Calculated properties

| crystal | symmetry | system | theory | remark | result |
|---|---|---|---|---|---|
| cubic AlP | - | phosphorus monovacancy (V_P), charge state +1, free-carrier scattering neglected, defect concentration 1 × 10²⁰ cm⁻³ | r2SCAN + T-matrix and Boltzmann transport | this method missed its lab check on dopants that give free carriers; the defect's scattering is probably a little low; a lower structure may have been missed; this charge state may not be the stable one; rough, as an atom is too loosely held to be harmonic | lattice thermal conductivity at 300 K with a boundary scattering length of 20 nm 10.2 W/m-K; lattice thermal conductivity at 300 K with a boundary scattering length of 100 nm 17.5 W/m-K; lattice thermal conductivity at 300 K with a boundary scattering length of 1000 nm 24.5 W/m-K |
| hydrogen-terminated Si(001)-2×1 surface, in-plane strain +1.5% (positive = tensile) | - | reaction Si2H6(g) + H* → SiH3* + SiH4(g) (exchange with a surface group; the molecule's Si atom gives one of its own H atoms to the leaving group, and takes the surface's) at a surface Si atom, 2.44 nm² slab cell | RPBE//r2SCAN+rVV10 | not checked against measurements | ΔE‡ (from the adsorbed state) 1.58 eV; ETS − E(separated reactants) 1.94 eV; reverse barrier height with respect to an intermediate 1.92 eV; effective energy barrier including the desorption step (largest climb from any state to any later state) 1.94 eV |
| Ga2O3 (amorphous) | - | O atom (bonded to 3 Ga at 1.88 to 1.99 Å), melt-quench model no. 3, without defects | r2SCAN with semicore states | such values missed their lab check; a learned potential made the glass | nuclear quadrupole coupling constant C_Q of ¹⁷O 6.39 MHz |
| O interstitial at the (2 -3 5)/(-1 0 -1) asymmetric GB (104°) of NiSi (MnP structure) | - | site ranked 1 of 156 by stability with a machine-learned interatomic potential (1 = most stable), 0.79 solute atoms/nm² | r2SCAN meta-GGA | may depend on the cell's size | minimum O-Si distance 1.73 Å; Bader charge of the O solute -1.78 e; Voronoi cell volume of the O solute 11.8 Å³ |
| InGaZnO4 (amorphous) | - | mean spectrum of 8 random O atoms, quenched sample no. 7, free of defects, convolved with a 1 eV broadening function, energies calibrated on the observed peak of ZnO | r2SCAN with half a core hole | such values missed their lab check; a learned potential made the glass | O K-edge absorption onset at a cross section of 0.25 Mb 532.06 eV; O K-edge absorption centroid position in the 528–548 eV window 539.02 eV; O K-edge XAS peak position (only peak) 538.3 eV |
| the aqueous cleavage of the Si-O bond of SiH2(OSiH3)-OSiH3 (a cluster model of hydrogen silsesquioxane) by HF with H3O⁺ | - | 3 further explicit waters, etchant at 1 mol/L, its parts already together, associative path | ωB97M-V/C-PCM//B3LYP-D4 | this method missed its lab check; in ωB97M-V/SMD it lies below a neighboring minimum, so is no barrier from that side | G(TS2, 2 H transfers) − G(separated reactants) at 25 °C 66.5 kJ mol⁻¹ |
| GaN | F-43m | Se substituting for N at an intrinsic stacking fault (ISF) on (111), charge state +1 | HSE06 on r2SCAN geometries | not checked against measurements | dopant segregation energy at the site closest to the fault plane, taken from the side of the polar fault with the lower dopant energy, negative values meaning segregation is favored 0.200 eV; minimum segregation energy over sites near the planar fault, for the side of the polar fault on which the defect has the lower energy, negative if bound to the fault -0.047 eV |
| Rh(CH2CHCH2)3 on Rh(111) with 5.1 preadsorbed O atoms per nm² | - | simulation cell of 1.57 nm² in the surface plane | RPBE//rev-vdW-DF2 | the same calculation in rev-vdW-DF2 missed its lab check on clean surfaces | adsorption energy (negative values indicate binding) 0.23 eV |
| Zr2Au2In | P4/mbm | r2SCAN-optimized geometry | LAK + Boltzmann transport with a constant mean free path | not checked against measurements | orbital MR (B ⊥ I, Bλ = 100 T nm, three-axis average) 1.7 %; orbital MR (B ⊥ I, Bλ = 1000 T nm, three-axis average) 42 %; longitudinal orbital MR ratio [ρ(B) − ρ(0)]/ρ(0) at Bℓ = 100 T nm, three-axis mean 0.76 %; longitudinal orbital MR ratio [ρ(B) − ρ(0)]/ρ(0) at Bℓ = 1000 T nm, three-axis mean 14 % |
| the reaction Mo(NH2)(PF3)* → Mo(NH)(PF3)* + H* on Mo/N-terminated β-Mo2N(001) | - | - | harmonic transition-state theory on optB88-vdW//rev-vdW-DF2 | the same calculation in rev-vdW-DF2 missed its lab check on barriers | log10 of the forward rate coefficient in s⁻¹ at 200 °C 2.2; log10 of the forward rate coefficient in s⁻¹ at 300 °C 4.1; log10 of the forward rate coefficient in s⁻¹ at 400 °C 5.4; log10 of the reverse rate constant in s⁻¹ at 300 °C, per site at unit coverages 2.0 |
| near-interface Ge dangling bond (back bonds: 2 Ge, 1 O) in Al2O3 on Ge(001) | - | 0.9 Å into the Ge from interface 1, the upper (001) face of Ge against Al2O3, total charge +1, reaction: Ge-H + H on an anion → bare Ge + H2 | HISS + transition-state theory with a kT/h prefactor | one path at one site in one model; the bonds that change differ from those named; not checked against measurements | log10 kf (kf in s⁻¹, ZPE-corrected) at 125 °C -11.7; log10 kf (kf in s⁻¹, ZPE-corrected) at 400 °C -1.4 |
| bare W(110) | - | bis(ethylcyclopentadienyl)ruthenium adsorbed on a full inhibitor layer of pyridine (bound by pyridine → C5H4N* + ½ H2; 4.7 per nm²), 1.48 nm² cell | r2SCAN+rVV10 | not checked against measurements | non-dissociative adsorption energy (negative if bound) -0.77 eV |
| •Si≡Si3 defect near the SiO2/Si(001) interface in model 3 | - | in the silicon, 0.9 Å away from interface 2 | r2SCAN meta-GGA | one site in one model; the same calculation in HSE06 failed its lab check | spacing of the (q/q−1) and (q+1/q) charge transition levels, U_eff = ε(q/q−1) − ε(q+1/q), at q = 0 0.98 eV |
| a-InGaZnO (In:Ga:Zn = 1:1:2) | - | Zn atom (bonded to 4 O; 3.58 Å from the defect) at interstitial H (charge +1; as a hydroxyl; nearest metals Zn at 2.2 Å, Zn at 2.4 Å, Zn at 2.5 Å, Ga at 2.5 Å and In at 2.7 Å) | LAK on r2SCAN geometries | such values missed their lab check; a learned potential made the glass | ⁶⁷Zn quadrupolar coupling constant C_Q 23.7 MHz |
| dissociation of adsorbed HCOO into adsorbed HCO and O on Ir(111) | - | - | rev-vdW-DF2 | this method missed its lab check | activation energy from the adsorbed reactant 1.42 eV |
| atomic O on the Al-terminated θ-CuAl2(001) surface | - | 1.4 O atoms per nm², energetically preferred site | rev-vdW-DF2 | this method missed its lab check on pure metals | formation energy of adsorbed O from H2O(g) with H2(g) as by-product (negative means exothermic) -2.11 eV |
| Ru(0001) (clean surface) | - | reaction Hf(NMe2)4 → C8H23HfN4* + H* (by C-H scission; Hf(NMe2)4 = tetrakis(dimethylamido)hafnium) at a full inhibitor layer of butanal (bound by butanal → C4H7O* + ½ H2; 3.8 per nm²), less one molecule per cell,, lateral cell area: 1.57 nm² | r2SCAN+rVV10 | not checked against measurements | energy of the transition state with respect to the separated reactants -0.38 eV; barrier height measured from the adsorbed state 0.78 eV; ΔETS, inhibited minus uninhibited surface, each at its best site 3.19 eV; reaction energy from the separated reactants to the adsorbed products -1.01 eV |
| gas-phase reaction Ga(vinyl)3 → GaH(vinyl)2 + C2H2 | - | - | transition-state theory on ωB97M-V//PBE0-D3(BJ) | not checked against measurements | log10(k∞/s⁻¹) at 200 °C -11.0; log10(k∞/s⁻¹) at 300 °C -6.6; log10(k∞/s⁻¹) at 400 °C -3.4 |
| α-cristobalite SiO2(101) with a surface F concentration of 4.9 × 10¹⁴ atoms/cm² | - | etch step (*O)SiF3 + CF2(g) → SiF3-CF2-*O (CF2 inserting into the Si-O back bond; once the site has reacted with 2 HF), periodic slab with a lateral area of 1.63 nm² | HSE06-D3(BJ)//r2SCAN+rVV10 with a CCSD(T) cluster correction | not checked against measurements | E_ads of the reactant (negative if bound) -0.43 eV; reaction energy from separated reactants to product -0.63 eV |
| a 5-layer stack of BN in Ab Ca Ab Bc Ca stacking | - | sites lettered from the bottom, anions in capitals | HSE06 on r2SCAN+rVV10 geometries | not checked against measurements | site-averaged electrostatic potential difference φ_2 − φ_1 (layers indexed bottom to top) -87.8 mV; site-averaged electrostatic potential difference φ_3 − φ_2 (layers indexed bottom to top) 115.1 mV; site-averaged electrostatic potential difference φ_4 − φ_3 (layers indexed bottom to top) 117.5 mV; site-averaged electrostatic potential difference φ_5 − φ_4 (layers indexed bottom to top) 91.7 mV |
| CpH adsorbed on Si-terminated ZrSi2(021) (axes c < a < b) | - | - | rev-vdW-DF2 | - | minimum adsorbate–surface C–Si distance 1.99 Å; max. C-C bond length (adsorbate) 1.55 Å |
| bilayer van der Waals heterostructure of PtSe2 on SnS2 with parallel AbC BcA stacking | - | stacking sequence read from the bottom up, capital letters denote anions, lattice-matched by strain | rev-vdW-DF2 | not checked against measurements | VBM relative to the vacuum level above -5.833 eV; CBM energy referenced to the top-surface vacuum level -5.414 eV |
| O-deficient, N-doped monoclinic Hf0.5Zr0.5O2 (P21/c), 3.12% of anion sites holding N and 1.56% of O sites empty for charge neutrality | - | unstressed, disorder represented by a single Hf16Zr16O61N2 quasirandom cell | r2SCAN+rVV10 | - | mean qB(Hf) 2.70 e; mean qB(Zr) 2.67 e; mean qB(O) -1.35 e; mean qB(N) -1.74 e |
| the reaction 2 IrAl(s) + Ir(CH2CHCH2)(CO)3(g) → Al2O3(s) + 3 Ir(s) + 19/4 C(s) + 5/4 CH4(g) | - | - | r2SCAN+rVV10//rev-vdW-DF2 | this method missed its lab check, putting depositions too far uphill | ΔE_elec of reaction -10.71 eV; ΔG_rxn (200 °C, each gas at 1 bar) -9.90 eV; ΔG_rxn (300 °C, each gas at 1 bar) -9.74 eV; ΔG_rxn (400 °C, each gas at 1 bar) -9.56 eV |